Calculated properties

Calculations on the (110) face of Ru-Ni-Al compound RuNiAl<sub>2</sub> (space group P4/mmm) (6.3 Å thick layer) with PBE yield a work function of 4.8 eV.
With revPBE+D3(BJ), we obtain for the neutral point defect V<sub>Ga</sub> in a sheet of gallium selenide (GaSe) (cell size N<sub>atoms</sub> = 36) a work function of 5.4 eV.
Calculations on the (100) surface of SnSi2C3 (space group Imm2) (4.9 Å film) with PBE yield a work function of 4.9 eV.
Calculations on the (10-10) face of hafnium zirconium nitride (HfZr<sub>2</sub>N<sub>3</sub>) (space group P-3m1) (5.5 Å thick layer) with PBE yield a work function of 3.8 eV.
With PBE+D3(BJ), we obtain for an ultrathin sheet of β-triniobium octabromide (number of layers: 3) a work function of 4.4 eV.
Calculations on the (010) face of WMoGeSi<sub>3</sub> (space group Amm2) (4.6 Å thick layer) with r²SCAN+rVV10 yield a work function of 4.5 eV.
With PBE, we obtain for a (111) film of Cu (about 10 Å thick) a work function of 4.8 eV.
With PBE, we obtain for the (010) face of magnesium cadmium zinc oxide (MgCdZn<sub>2</sub>O<sub>4</sub>) (space group Amm2) (8.0 Å thick layer) a work function of 5.0 eV.